Relaxed structures from a DFT study of these cases:
- cleavage on the (110) plane of GaN (F-43m)
- the (110) surface of GaN (F-43m); cut between atomic planes 1.59 Å apart, with Ga and N outermost on both sides

They can include metastable forms, forms that only their symmetry keeps from distorting, and reference structures, such as a clean host or a free molecule. Many lattices were held, and may come from another functional. Learned potentials proposed many of the starting structures, and made any amorphous part.

The crystal (GaN), relaxed in r2SCAN with the lattice free:
{"group": "F-43m", "cell": {"a": 4.504}, "sites": [["Ga", "4a", 0, 0, 0], ["N", "4c", 0.25, 0.25, 0.25]]}

A slab (12 Ga and 12 N atoms), relaxed in r2SCAN with the first 8 atoms held:
24
Lattice="3.185 0 0 0 4.5043 0 0 0 30" pbc="T T F"
Ga 3.185 0 12.62
N 1.592 1.126 12.62
Ga 1.592 2.252 14.213
N 3.185 3.378 14.213
Ga 3.185 0 15.806
N 1.592 1.126 15.806
Ga 1.592 2.252 17.398
N 3.185 3.378 17.398
N 1.592 1.12 6.23
Ga 3.185 0.22 6.458
Ga 1.592 2.27 7.794
N 3.185 3.37 7.834
N 1.592 1.135 9.431
Ga 3.185 0.009 9.452
Ga 1.592 2.25 11.025
N 3.185 3.377 11.029
N 1.592 1.125 18.989
Ga 3.185 4.502 18.993
Ga 1.592 2.262 20.567
N 3.185 3.387 20.588
Ga 3.185 0.017 22.224
N 1.592 1.118 22.185
Ga 1.592 2.473 23.561
N 3.185 3.372 23.789

The crystal (GaN), relaxed in PBEsol with the lattice free:
{"group": "F-43m", "cell": {"a": 4.502}, "sites": [["Ga", "4a", 0, 0, 0], ["N", "4c", 0.25, 0.25, 0.25]]}
